Calculated properties

Q: What does r2SCAN give for Al2 Ba1 Mg10 (space group Fmmm)?
A: The Ba-site V_zz is -1.75 ×10²¹ V/m², the EFG asymmetry (Ba) is 0.63, the Ba NQCC (absolute value) is 10.0 MHz, the Ba NQR frequency ν_NQR (highest line) is 5.32 MHz, the Al-site V_zz is -0.96 ×10²¹ V/m² and the EFG asymmetry (Al) is 0.42.

Q: What does r2SCAN give for Rb3AcV2O8 (space group P-3m1)?
A: The E_above_hull is 0.0 meV/atom, the cohesive energy of the solid is 5.46 eV atom⁻¹, the theoretical density is 4.39 g/cm³ and the DFT+SOC formation energy is -2.753 eV atom⁻¹.

Task: estimate the r2SCAN result for Ir3Pd (space group I4/mmm).
Answer: L* 90, redness (a*) 0.00, b* 1 and C* (CIELAB color) 1

Task: estimate the r²SCAN shifted to the HSE06 gap result for Bi1 Ca1 F1 O2 (space group P21/m).
Answer: refractive index at 589 nm at 56° to the c axis 1.95, n (λ = 589 nm, E at 28° to a) 2.06 and refractive index n_b at 589 nm 2.07

Task: estimate the r²SCAN+U+rVV10 result for MnH2I2 (space group C2/m).
Answer: formation energy -0.49 eV atom⁻¹

Q: What does r2SCAN give for Rh4 Ru1 V1 (space group Cmmm)?
A: The elastic stiffness C11 is 415 GPa, the elastic stiffness C12 is 202 GPa, the elastic stiffness C13 is 225 GPa, the elastic stiffness C22 is 437 GPa, the elastic stiffness C23 is 204 GPa and the elastic stiffness C33 is 408 GPa.

Q: What does HSE06 give for Li2CuNbS4 (space group Pmn21)?
A: The calculated lowest direct bandgap is 2.45 eV and the calculated energy gap including spin-orbit interaction is 2.42 eV.

Task: estimate the r2SCAN result for As2 Ba1 Fe1 Mn1 (space group I-4m2).
Answer: n(As 4s) per atom summed over filled states 1.7, occupied As 4s band centre relative to the VBM -11.02 eV, n(As 4p) per atom summed over filled states 4.5 and occupied As 4p band centre relative to the VBM -2.97 eV